LAK ΔSCF on r²SCAN geometries predicts that a Zn atom (neighbours O at 1.89, 1.94, 1.97 and 2.09 Å; nearest metal Zn at 2.90 Å; 3.49 Å from the defect) at an O vacancy (charge +2; the missing O was bonded to 1 Ga and 3 Zn; nearest metals Ga at 2.1 Å, Zn at 2.7 Å, Zn at 2.8 Å, Zn at 2.9 Å and Ga at 3.2 Å) in amorphous Ga-Zn-O with Ga:Zn = 1:1 (remark: not checked against measurements; a learned potential made the glass; includes a lasting rearrangement of the glass; without the cell's charged background, about 0.2 eV higher per unit of positive charge) has a core-level Zn 2p binding-energy shift (relative to its element's mean in the defect-free film) of -0.29 eV.
LAK ΔSCF on r²SCAN geometries predicts that a metal with a share of the trapped electrons at an O vacancy holding one H (charge -1; with two electrons trapped on metals) in reduced-density amorphous InGaZnO<sub>4</sub> (ρ = 5.24 g cm⁻³) (remark: not checked against measurements; a learned potential made the glass; without the cell's charged background, about 0.2 eV higher per unit of positive charge; some sites may ionize in a larger cell; most sites are probably less stable than at charge +1) has a core-level Zn 2p binding-energy shift (relative to its element's mean in the defect-free film, mean over the 3 sites where it's bonded to 2 O and 1 H) of 0.36 eV and a core-level Zn 2p binding-energy shift (relative to its element's mean in the defect-free film, mean over the 7 sites where it's bonded to 3 O) of -0.20 eV.
r²SCAN ΔSCF predicts that a Zn atom (neighbours O at 2.00, 2.05, 2.06 and 2.09 Å; H at 1.70 Å; nearest metal Ga at 3.07 Å; 1.7 Å from the defect) at interstitial H (charge -1; as H on metal; nearest metals Zn at 1.7 Å, Zn at 1.8 Å, Ga at 3.1 Å, Zn at 3.1 Å and Ga at 3.2 Å) in amorphous oxide with a metal composition of In:Ga:Zn = 3:2:1 (remark: not checked against measurements; a learned potential made the glass; usually not the lowest form at this charge; without the cell's charged background, about 0.2 eV higher per unit of positive charge) has a core-level Zn 2p binding-energy shift (relative to its element's mean in the defect-free film) of -0.39 eV.
LAK ΔSCF on r²SCAN geometries gives a Zn atom (neighbours O at 1.94, 1.98 and 2.01 Å; H at 1.71 Å; nearest metal Zn at 3.01 Å; 1.71 Å from the defect) at an O vacancy holding two H (charge +2; as one H on metal and a hydroxyl; the missing O was bonded to 4 Zn; nearest metals Zn at 1.9 Å, Zn at 1.9 Å, Zn at 2.0 Å, Zn at 2.0 Å and Ga at 3.6 Å) in amorphous oxide with a metal composition of In:Ga:Zn = 5:1:6 (remark: not checked against measurements; a learned potential made the glass; without the cell's charged background, about 0.2 eV higher per unit of positive charge) a core-level Zn 2p binding-energy shift (relative to its element's mean in the defect-free film) of 0.38 eV.
r²SCAN ΔSCF on HSE06 geometries gives a Zn atom (bonded to 3 O at 1.94 to 2.10 Å and 1 Zn at 2.61 Å; 1.7 Å from the defect's centre; 2.6 Å into the amorphous InGaZn4O7 from the interface) at an O vacancy (charge 0; 2.7 Å into the amorphous InGaZn4O7 from the interface) in a stack of a-HfO<sub>2</sub> on a-InGaZn<sub>4</sub>O<sub>7</sub> (remark: atoms' shifts narrowly missed their lab check; one small model of the interface) a core-level Zn 2p binding-energy shift (relative to the same atom without the defect) of 0.13 eV.
r²SCAN ΔSCF predicts that a Zn atom (neighbours O at 1.96, 2.00 and 2.04 Å; H at 1.59 Å; nearest metal Zn at 2.72 Å; 1.59 Å from the defect) at an O vacancy with one H 3.5 Å away (charge -1; as H on metal; the missing O was bonded to 1 In and 3 Zn; the metals nearest to the vacant site are In at 1.6 Å, Zn at 1.9 Å, Zn at 2.6 Å, Zn at 2.6 Å and Zn at 3.0 Å) in amorphous In-Zn-O with In:Zn = 1:5 (remark: not checked against measurements; a learned potential made the glass; metals trap two of the electrons, and in HSE06 such forms are almost never as stable as charge +1; includes a lasting rearrangement of the glass; without the cell's charged background, about 0.2 eV higher per unit of positive charge) has a core-level Zn 2p binding-energy shift (relative to its element's mean in the defect-free film) of 0.08 eV.
HSE06 ΔSCF on r²SCAN geometries gives a Zn atom (with a share of the trapped electrons; neighbours O at 2.00, 2.06 and 2.16 Å; nearest metal Zn at 2.53 Å; 6.23 Å from the defect) at interstitial H (charge -1; as a hydroxyl; nearest metals Ga at 2.5 Å, In at 2.7 Å, In at 3.0 Å, Ga at 3.1 Å and Zn at 3.1 Å) in amorphous In-Ga-Zn oxide (In:Ga:Zn = 1:2:1) (remark: not checked against measurements; a learned potential made the glass; it may ionize in a larger cell; metals trap two of the electrons, and in HSE06 such forms are almost never as stable as charge +1; without the cell's charged background, about 0.2 eV higher per unit of positive charge) a core-level Zn 2p binding-energy shift (relative to its element's mean in the defect-free film) of -0.54 eV.
r²SCAN ΔSCF gives a Zn atom (neighbours O at 1.94, 2.00, 2.15 and 2.17 Å; H at 1.68 Å; nearest metal In at 2.88 Å; 1.45 Å from the defect) at an O vacancy holding one H (charge +1; as H on metal; the missing O was bonded to 2 In and 2 Zn; nearest metals Zn at 1.5 Å, In at 2.2 Å, In at 2.3 Å, Zn at 2.3 Å and Zn at 3.4 Å) in amorphous oxide with a metal composition of In:Ga:Zn = 3:1:1 (remark: not checked against measurements; a learned potential made the glass; without the cell's charged background, about 0.2 eV higher per unit of positive charge) a core-level Zn 2p binding-energy shift (relative to its element's mean in the defect-free film) of 0.06 eV.